{"formula": "Cd5B3O9F", "sg": "Cm", "case": "neutral Cd vacancy (next to 2 F and 4 O), 36-atom cell", "xc": "PBEsol", "net magnetic moment of the simulation cell (spin only) [μB]": 2, "largest on-site spin moment [μB]": 0.150}
{"formula": "D022 VPd3", "sg": "I4/mmm", "case": "Ag substituting for Pd (site 1 of 2), 1 in 24", "xc": "EV93", "remark": "doubtful", "net magnetic moment of the simulation cell (spin only) [μB]": 6.484}